DFT results

crystal & symmetry & case & method & remark & result \\
\hline
CoNa2O2 & R-3m & - & HSE06 & - & calculated bandgap 0.00 eV \\
ScZrCdZn & P4mm & - & r²SCAN+D3(BJ) & - & formation energy per atom -0.31 eV per atom \\
Ga2MnV & F-43m & - & LDA & - & formation energy per atom -0.05 eV per atom \\
cadmium cyanamide & R-3m & biaxially strained by -0.8% in the (11-20) plane & r2SCAN & - & E_strain 1.136 meV/atom; average of the two in-plane principal stresses (tension taken as positive) -1.529 GPa \\
S2Sc2Se & Pm & - & r²SCAN+D3(BJ)-ATM & - & mean clamped-ion dielectric constant 7.076; zero-frequency electronic refractive index (directional average) 2.660 \\
ZrNi3Si2 & P6/mmm & - & HSE06 & doubtful & mean atomic volume 12.9 Å³/atom \\
Sn2PbSiO8 & C2/m & - & r²SCAN+rVV10 & - & conduction-band effective mass 0.22 m_0 \\
Hf2CrMn3 & R-3m & +1.5% uniaxial strain along [1-100], other dimensions held & r2SCAN & doubtful & lowest optical phonon frequency at Γ (imaginary shown as negative) 133.3 cm^-1 \\